HSE06 with spin–orbit coupling run on LiIrSn4 (space group No. 140) finished: undoped conductivity over relaxation time (300 K) = 120 ×10¹⁸ per Ω m s, undoped conductivity over relaxation time (600 K) = 140 ×10¹⁸ per Ω m s, undoped conductivity over relaxation time (900 K) = 150 ×10¹⁸ per Ω m s